Calculated properties

* Pt-Cu-Zn compound Pt6Cu2Zn (Fmmm): hybrid DFT (HSE06) average DOS within approximately ±0.4 eV of the Fermi level 0.556 states/eV per atom
* Co3Ni5 (Cmmm), Au substituting for Ni (site 3 of 3), 1 in 20: SOGGA average DOS within approximately ±0.4 eV of the Fermi level 1.258 states/eV per atom, electron spin polarization in an energy window around EF -71.68 %, net spin magnetisation per cell 32.58 μB, largest atomic spin magnetic moment 1.701 μB
* Na5CuAs2 (sodium copper arsenide) (C2/m): DFT-PBEsol mean atomic volume 22 Å3/atom
* K4AgCl5 (potassium silver chloride) (I4): r2SCAN+D3(BJ) calculated electronic band gap 3.6 eV
* GaAl5N5P (R3): DFT (r2SCAN) a-axis length 5.616 Å, unit-cell parameter c 15.72 Å
* hafnium dodecaboride (HfB12) (Fm-3m): DFT-PBEsol mean atomic volume 8 Å3/atom
* In3Ga5Se6S2 (Pm), neutral S vacancy (next to 3 Ga), 32-atom cell, from the pure elements: MACE-MPA-0 (machine-learned potential) (remark: doubtful: it includes the strain energy of another functional's geometry) E_form 2.9 eV
* Sr2SbSnP (P21/m), (010) facet, 17.6-Å-thick slab: hybrid DFT (HSE06) surface energy 0.6 J m-2
* Mo3VSe7Te (Cm), arsenic at the selenium position (site 3 of 5), site fraction 1/28: DFT (LDA) average DOS within approximately ±0.4 eV of the Fermi level 0.446 states/eV per atom
* TaMoN (tantalum molybdenum nitride) (Cm), (010) facet, 5.9-Å-thick slab: MVS (remark: doubtful: the cells may differ in a second way, such as a distortion that only some of them made, so their differences needn't come from the stated change) average DOS within approximately ±0.2 eV of the Fermi level 0.530 states/eV per atom
* HfTaSe (hafnium tantalum selenide) (P4/nmm), niobium at the tantalum position, site fraction 1/8: rVV10 ΔE_sub -0.1 eV
* Ti-Ta-Ir-Co compound TiTaIr2Co4 (Pmm2), neutral tantalum on the iridium site (next to 6 Co, 2 Ir, 2 Ta and 2 Ti), supercell size: 32 atoms: hybrid DFT (HSE06) average DOS within approximately ±0.4 eV of the Fermi level 0.322 states/eV per atom
* Ca-La-Zn compound CaLa2Zn (Immm), neutral calcium monovacancy, supercell size: 36 atoms: HISS average DOS within approximately ±0.4 eV of the Fermi level 0.754 states/eV per atom
* ordered Sn0.25Ge0.75 (R-3), (11-20) facet, 15.5-Å-thick slab: GAM (remark: doubtful: it includes the strain energy of another functional's geometry) surface energy 0.4 J m-2
* Ru2AuAl3, (110) film, about 11 Å thick (on the ordered crystal's own axes), with Mg for the outermost Al: hybrid DFT (HSE06) calculated electronic band gap 0.0 eV
* La2AsTe (R-3m), (10-10) surface, 11.4 Å film: optB88-vdW vacuum work function 3.5 eV
* YPd6Ga4 (P-6m2): r2SCAN+SOC average DOS within approximately ±0.4 eV of the Fermi level 0.389 states/eV per atom
* NbV3O10 (P1): mBEEF electron effective mass m* 1.92 m_e
* V4In2CN (P-3m1), phosphorus at the carbon position, site fraction 1/4: DFT (LDA) (remark: doubtful: it includes the strain energy of another functional's geometry) ΔE_sub 1.4 eV
* iridium monoboride (IrB) (Cmcm): r2SCAN+rVV10 average DOS within approximately ±0.4 eV of the Fermi level 0.123 states/eV per atom
* La8P4Se3 (C2/m): DFT-PBEsol heat of formation -1.7 eV/atom
* Cd2HgAsI3 (Pm), gold at the cadmium position (site 2 of 2), site fraction 1/8: DFT (r2SCAN) a-axis length 7.536 Å, b 4.442 Å, unit-cell parameter c 8.020 Å, average bond length at the dopant site (4 nearest neighbors) 3.075 Å, volumetric strain based on volume per atom -1.581 %
* Sc2Ga3AlN6 (Cmmm), (010) surface, 6.4 Å film: TM electron affinity 3.6 eV
* LaCu2InO4 (P-3m1), (11-20) surface, 9.0 Å film: BLYP+D3 valence band maximum below the vacuum level 3.8 eV